Calculated properties

Calculations on the (0001) surface of Co3W2Ge [P63/mmc, hexagonal] (NSP calculation) with DFT-PBEsol yield a surface energy of 2.86 J/m². Calculations on the (12-2) surface of Os5TaTi3Ge [P21/m, monoclinic] with DFT-r2SCAN yield a surface energy of 2.64 J/m².